Calculated properties

Task: estimate the GGA-PBE result for the Li$_2$IrGa(110) surface (F-43m, cubic) (t$_{film}$ = 6.3 Å).
Answer: N(E) within ~0.2 eV of E$_F$ 0.234 states/eV per atom

Q: What does GGA-PBEsol give for the ordered InP$_{0.4}$Sb$_{0.6}$(100) surface (Imm2, orthorhombic) (t$_{film}$ = 6.6 Å)?
A: The E$_{vac}$ − E$_{CBM}$ is 4.55 eV.

Q: What does PBE+D4 give for the ordered Cd$_{0.5}$Zn$_{0.5}$Te(11-20) surface (P3m1, trigonal) (t$_{film}$ = 9.0 Å)?
A: The specific surface energy is 0.32 J/m2.

Q: What does SCAN give for maslovite (PtBiTe)?
A: The N(E) within ~0.4 eV of E$_F$ is 0.445 states/eV per atom.